We ran RPBE//r2SCAN+rVV10 on the etch step (*Ge)2(*GeBr)GeBr + NH3(g) → (*Ge)2(*GeBr)Ge(NH2) + HBr(g) (NH3 replacing Br) on (100) germanium with a 2×1 dimer reconstruction and every dimer atom singly Br-terminated (1.28 nm² supercell) (remark: not checked against measurements) and found that its adsorption energy before reaction (negative if bound) is 0.66 eV, its reaction energy (from the separated reactants to the separated products) is 0.68 eV, its reaction energy (from the separated reactants to the adsorbed products, before desorption) is 0.75 eV and its desorption energy of the gaseous product is -0.07 eV.
We ran HSE06-D3(BJ)//r2SCAN+rVV10 with a ωB97M-V cluster correction on the reaction (O)2Zr(C5H5)(NMe2)* + H2O → (O)2Zr(C5H5)(OH)* + HNMe2 (co-reactant's ligand exchange; following O-H* + ZrCp(NMe2)3 → O-Zr(C5H5)(NMe2)2* + HNMe2 and then O-H* + O-Zr(C5H5)(NMe2)2* → (O)2Zr(C5H5)(NMe2)* + HNMe2; the grafted Zr is bonded to two O of the surface) on non-crystalline SiO<sub>2</sub> bearing 4.1 surface OH groups per nm² (1.45 nm² surface cell) (remark: not checked against measurements; one patch of a glass that a learned potential made; the reference surface relaxed to a lower form) and found that its adsorption energy before reaction (negative if bound) is -0.64 eV, its reaction energy (from the separated reactants to the separated products) is -0.37 eV, its reaction energy (from the separated reactants to the adsorbed products, before desorption) is -1.11 eV and its desorption energy of the gaseous product is 0.74 eV.
When the etch step (*Si)(*SiH)2SiI + HI(g) → (*Si)(*SiH)SiI2 + *SiH2 (HI breaking the Si-Si chain bond) on Si(110), with one H on each top Si atom (1.25 nm² cell) is calculated with HSE06-D3(BJ)//r2SCAN+rVV10 with a ωB97M-V cluster correction (remark: not checked against measurements), the adsorption energy before reaction (negative if bound) is -0.23 eV and the reaction energy (from the separated reactants to the product) is 1.73 eV.
When the etch step (*N)2SiF2 + HCl(g) → (*N)SiClF2 + *NH (HCl breaking the Si-N back bond; once the site has reacted with 1 HF) on (10-10)-oriented β-Si<sub>3</sub>N<sub>4</sub> covered by NH<sub>2</sub> and NH species at respective areal densities of 4.5 and 4.5 per nm² (1.32 nm² supercell) is calculated with rev-vdW-DF2//r2SCAN+rVV10 (remark: not checked against measurements; a proton is already shared or passed in the adsorbed state), the adsorption energy before reaction (negative if bound) is -1.21 eV.